Calculated properties

PBE+D3 gives an InGaS3(010) slab in Cm (3.8 Å thick) (remark: doubtful: it includes the strain energy of another functional's geometry) a surface energy γ of 0.41 J/m^2.

vdW-DF-cx predicts that the (110) surface of Li4BaP2 in I41/amd (8.2 Å film) (remark: doubtful: it includes the strain energy of another functional's geometry) has a surface energy γ of 0.95 J/m^2.